First-principles data

- AuSn2Sb (R-3m): DFT (PBEsol) (remark: doubtful) unscreened plasma energy in the basal plane 7.583 eV
- Sr2Y (R-3m): DFT (PBEsol) (remark: doubtful) unscreened plasma energy in the basal plane 2.011 eV
- Ru2Pt (P-62m), with the lattice vectors of Ru2Ni: r2SCAN meta-GGA (remark: doubtful) unscreened plasma energy in the basal plane 6.102 eV
- V3Mo2 (R-3m): DFT (PBEsol) (remark: doubtful) unscreened plasma energy in the basal plane 5.791 eV